Computed values

Calculations on AuPd (space group R$\bar{3}$m) (-0.5% biaxial strain parallel to (10$\bar{1}$0)) with DFT-PBEsol yield a relative change in the (10$\bar{1}$0) interplanar spacing of 0.603 %.

With DFT-PBEsol, we obtain for CuPt-ordered InAs$_{0.5}$Sb$_{0.5}$ (+0.75% biaxial strain parallel to (10$\bar{1}$0)) a relative change in the (10$\bar{1}$0) interplanar spacing of -0.597 %.

With DFT-PBE, we obtain for ScInN2 (space group R-3m) (-2% biaxial strain in the (10-10) plane) a relative change in the (10$\bar{1}$0) interplanar spacing of 1.208 %.

With DFT-PBE, we obtain for ordered YSc$_{0.5}$In$_{0.5}$N$_2$ (space group R$\bar{3}$m) (+1% biaxial strain parallel to (10$\bar{1}$0)) a relative change in the (10$\bar{1}$0) interplanar spacing of -0.583 %.

Calculations on ordered Sc$_{0.5}$Al$_{0.5}$N (space group R$\bar{3}$m) (+2.4% biaxial strain parallel to (10$\bar{1}$0)) with DFT-PBE yield a relative change in the (10$\bar{1}$0) interplanar spacing of -1.168 %.

Calculations on Cd$_2$AsI (space group R$\bar{3}$m) (-2% biaxial strain parallel to (10$\bar{1}$0)) with DFT-PBEsol yield a relative change in the (10$\bar{1}$0) interplanar spacing of 2.041 %.

Calculations on Ti$_4$WC$_5$ (space group R$\bar{3}$m) (+1% biaxial strain parallel to (10$\bar{1}$0)) with DFT-PBE yield a relative change in the (10$\bar{1}$0) interplanar spacing of -0.521 %.

Calculations on NiCoSi$_4$ (space group R$\bar{3}$m) (+1% biaxial strain parallel to (10$\bar{1}$0)) with DFT-PBE yield a relative change in the (10$\bar{1}$0) interplanar spacing of -0.793 %.

With DFT-PBE, we obtain for VScC$_2$ (space group R$\bar{3}$m) (-1.2% biaxial strain parallel to (10$\bar{1}$0)) a relative change in the (10$\bar{1}$0) interplanar spacing of 0.743 %.

Calculations on CuNiCo$_2$ (space group R3m) (+2.4% biaxial strain parallel to (10$\bar{1}$0)) with DFT-PBEsol yield a relative change in the (10$\bar{1}$0) interplanar spacing of -1.737 %.